{"formula": "amorphous SiO2 with 4.1 OH per nm²", "case": "band of the symmetric Si-O stretch of O bonded to two Si (mixed with the rock of CH3 bonded to Si; motion of the slab's own bonds; 2 modes per cell) at the reacting site after the step O-H* + O-SiMe2(NMe2)* → (O)2SiMe2* + HNMe2 (earlier: SiMe2(NMe2)2 binds at O-H and loses NMe2 as HNMe2), 1.5 nm² cell", "xc": "r²SCAN+rVV10", "remark": "one small patch, and a learned potential made the glass; the product may have lower forms; less sure, as it couples to atoms that were held", "fraction of the band's vibrational character from the assigned motion [%]": 43}